DFT results

At the r2SCAN+rVV10 level, the Al-Rh-Pd-Zn compound AlRhPdZn (space group F-43m) shows a density of states within about 0.2 eV of the Fermi energy of 0.407 states/eV per atom and a mean magnitude of the group velocity on the Fermi surface of 5.663 10⁵ m/s.

At the DFT (LDA) level, the Hf-Zr-Pb compound HfZrPb (space group P4/nmm) shows a density of states within about 0.2 eV of the Fermi energy of 0.768 states/eV per atom.